When SrSnZnSb2 (Cmc21) is calculated with r2SCAN meta-GGA, the unit-cell edge length a is 4.722 Å, the b-axis lattice constant is 17.26 Å, the c lattice constant is 7.344 Å, the crystallographic density Dx is 5.718 g/cm^3 and the ⟨dNN⟩ is 2.929 Å.
We ran r2SCAN meta-GGA on Sr2Ti2Sb2OF2 (I4/mmm) (+0.75% biaxial strain in the (001) plane) and found that its average volume per atom is 20 Å³/atom.